C substituting for N in a TiN(001)/monoclinic HfO2(010)/TiN(001) stack carrying 7.5 extra O atoms per nm² (outermost electrode layer at interface 1, site coordinated by 5 Ti, 9.4×10¹³ cm⁻²) was studied in hybrid DFT (HSE06) (remark: one site in one model; not checked against measurements), where its formation energy for an electron chemical potential equal to the electrode Fermi level, using graphite and gas-phase N2 molecules as references equals 2.28 eV. H replacing O in the TiN(001) / a-ZrO2 / TiN(001) stack with 5.2 O atoms per nm² in excess (at interface 1, 1.9 Å away from the last atomic plane of the electrode, bonded to 1×Ti and 2×Zr, 8.6×10¹³ cm⁻²) was studied in LAK (remark: one site in one model; includes a wider rearrangement of the stack; not checked against measurements), where its E_f(EF,electrode) relative to molecular H2 and molecular O2 equals 4.53 eV. substitutional Nb on the Hf site in the Mo(110)/m-HfO2(010)/Mo(110) metal–insulator–metal stack (at interface 1, 2.4 Å away from the last atomic plane of the electrode, bonded to 1×Mo and 5×O, 9.4×10¹³ cm⁻²) was studied in DFT (r2SCAN) (remark: one site in one model; includes another atom's leaving its site; not checked against measurements), where its formation energy at the electrode's Fermi level (against bcc Nb and hcp Hf) equals 2.30 eV. Within DFT (r2SCAN), La on Si's site in a stack of amorphous HfO2 and amorphous SiO2 between TiN(001) electrodes with 1.7 more O per nm² (9.6 Å from the electrode's outer plane at interface 2 (with the amorphous SiO2) and 1.2 Å from the boundary between the oxides, in the amorphous SiO2, at a site bonded to 4 O, 8.6×10¹³ per cm²) (remark: one site in one model; the defect moves or rebonds away from this site; includes a wider rearrangement of the stack; a lone defect's would differ; not checked against measurements) is found to have a formation energy at the electrode's Fermi level (against double hcp La and Si) of -2.68 eV. the W-for-Mo substitution in a metal-insulator-metal structure (Mo(110) electrodes, amorphous Al2O3, 6.2 excess O per nm²) (interface 1, electrode-side interfacial plane, coordination 6 Mo + 3 O, 8.9×10^13 cm^-2) was studied in DFT-PBEsol (remark: one site in one model; not checked against measurements), where its formation energy at the electrode's Fermi level (against bcc W and bcc Mo) equals 0.23 eV. interstitial O in a heterostructure of amorphous Al2O3 between TiN(001) electrodes (electrode side of interface 1, 2.1 Å from the interface, 8.6×10¹³ /cm²) was studied in DFT-PBEsol (remark: one site in one model; the defect moves or rebonds away from this site; includes a wider rearrangement of the stack; not checked against measurements), where its ΔEf at the gate-electrode Fermi level, O2 molecules as reference equals -0.29 eV.